Calculated properties

Task: estimate the r2SCAN meta-GGA result for tin diffusing by the vacancy mechanism in titanium nitride (TiN) in Fm-3m, No. 225 (on the N sublattice, in a pair with one N vacancy) (remark: this method missed its lab check).
Answer: Ea for diffusion at constant cv 2.84 eV

Task: estimate the G0W0@ωB97X-D3(BJ)//ωB97X-D3(BJ) result for gaseous Ta(NMe2)5 (name: pentakis(dimethylamido)tantalum (PDMAT)) (remark: not checked against measurements).
Answer: ionisation energy of occupied level 13, counted from the highest, degenerate levels grouped 14.6 eV, ionisation energy of occupied level 14, counted from the highest, degenerate levels grouped 15.1 eV, ionisation energy of occupied level 15, counted from the highest, degenerate levels grouped 15.5 eV, ionisation energy of occupied level 16, counted from the highest, degenerate levels grouped 16.0 eV, ionisation energy of occupied level 17, counted from the highest, degenerate levels grouped 19.5 eV and ionisation energy of occupied level 18, counted from the highest, degenerate levels grouped 19.9 eV

Q: What does r2SCAN meta-GGA give for an O atom (bonded to 1 Ga and 3 Zn; 3.75 Å from the defect) at an O vacancy holding one H (charge -1; as H on metal; the missing O was bonded to 1 Ga and 3 Zn; nearest metals Ga at 1.7 Å, Zn at 1.9 Å, Zn at 2.1 Å, Zn at 2.3 Å and Ga at 3.5 Å) in amorphous Ga-Zn-O with Ga:Zn = 1:2 (remark: not checked against measurements; a learned potential made the glass; metals trap two of the electrons, and in HSE06 such forms are almost never as stable as charge +1; without the cell's charged background, about 0.2 eV higher per unit of positive charge; with the core hole its sign may differ)?
A: The O 1s binding energy shift in the initial-state approximation, relative to the O mean in the pristine film is 0.09 eV and the change in the atom's initial-state O 1s binding energy on introducing the defect is -0.36 eV.

Q: What does r2SCAN+rVV10 give for Y-substituted polar orthorhombic Hf0.5Zr0.5O2 with Y on 12.5% of cation sites and 3.12% of the O sites vacant to compensate it (+2% biaxial strain relative to the polar phase's (001) plane, lowest-energy orientation for this phase, one Hf14Zr14Y4O62 SQS cell) (remark: not checked against measurements)?
A: The ΔE relative to the polar Pca2_1 film is -16.2 meV per formula unit.